First-principles data

formula, symmetry, theory, result
CaNiO8Pt3, R-3m, r2SCAN+U, rms displacement of O along c at 298 K 0.108 Å; square root of the mean-square displacement (MSD) of O along an axis normal to c at 298 K 0.072 Å
Ba3P6O6N8, P-3, r2SCAN meta-GGA, rms displacement of N along c at 298 K 0.083 Å; square root of the mean-square displacement (MSD) of N along an axis normal to c at 298 K 0.073 Å